DFT results

- Cd2GeSiAs4 (space group I-4), at 3 GPa: r²SCAN frequency of the lowest Γ-point optical mode (negative values denote imaginary frequencies) 43.63 cm-1
- SrPd2Al (space group Pmmn): r²SCAN a-axis lattice constant 4.281 angstrom, length of lattice vector b 6.936 angstrom, unit-cell parameter c 5.955 angstrom, density ρ 6.150 g cm⁻³, avg. NN distance r_NN 2.718 angstrom
- SnGe4C (space group I-4m2), +1.5% biaxial strain in the (001) plane: HSE calculated electronic band gap 0.00 eV
- Ca4Sn2Se7S (space group Pm): HSE atomic volume 25.8 Å³ per atom
- MgZn4SSe4 (space group I-4m2): DD-r2SCANH calculated E_g^dir 3.217 eV
- trilithium antimonide (space group Pm-3n): HSE calculated electronic band gap 0.89 eV; vs measured: Li3Sb (hexagonal, P63/mmc): band gap 1.0 eV (n-type photocathode)
- MgSnSiO5 (space group Cc): GGA-PBEsol G_Hill 65.45 GPa, Young's modulus (Voigt–Reuss–Hill average) 165.9 GPa, polycrystalline Poisson's ratio ν (Hill average) 0.267, aggregate compressional wave velocity V_P 6.865 km s⁻¹, S-wave velocity of the polycrystalline material 3.869 km s⁻¹
- Cd2Mg2STeSe2 (space group Amm2): vdW-DF3-opt2 (remark: doubtful: it includes the strain energy of another functional's geometry) mixing energy relative to Cd2Mg2SSe3 and Cd2Mg2STe3 in the Amm2 structure 13.82 meV/atom
- AgIn2 (space group R-3m): HSE enthalpy of formation 0.03 eV atom⁻¹
- K4ICl7 (space group P1): r²SCAN atomic volume 34.6 Å³ per atom
- Sr2HgO3 (space group R-3m): DFT-LDA (remark: doubtful: it includes the strain energy of another functional's geometry) enthalpy of formation -2.32 eV atom⁻¹
- Bi2ScAlO6 (space group R-3): TPSSh calculated electronic band gap 3.47 eV